Calculated properties

r2SCAN+D3(BJ) run on SnPt2STe3Se2 [Cm] finished: mean atomic volume = 25 Å³/atom
DFT-r2SCAN run on Au2RhY [I-4m2, tetragonal] finished: mean atomic volume = 18 Å³/atom
DFT-PBEsol run on V2CGe [R3m] finished: mean atomic volume = 11 Å³/atom
DFT-HSE06 run on Cl2F12KRb [R-3, rhombohedral] finished: mean atomic volume = 16 Å³/atom
optPBE-vdW run on BrC2CsN2Pd [I4/mmm, tetragonal] finished: mean atomic volume = 25 Å³/atom
AM05 run on Br4CsH2K [I422, tetragonal] finished: mean atomic volume = 33 Å³/atom
DFT-r2SCAN run on AsBiNa6 [P-6m2, hexagonal] finished: mean atomic volume = 28 Å³/atom
MACE-MPA-0 (machine-learned potential) run on AlCo2Nb [I-4m2, tetragonal] finished: mean atomic volume = 13 Å³/atom
DFT-PBEsol run on ClFr4I5K2 [P-3m1, trigonal] finished: mean atomic volume = 50 Å³/atom
DFT-r2SCAN run on HfMgN2 [P3m1, trigonal] finished: mean atomic volume = 12 Å³/atom
DFT-PBEsol run on BiCa2MnO6 [C2/m, monoclinic] (remark: not the ground state) finished: mean atomic volume = 12 Å³/atom
SevenNet-l3i5 (machine-learned potential) run on Hf9TaNb2O3 [P-3m1] finished: mean atomic volume = 17 Å³/atom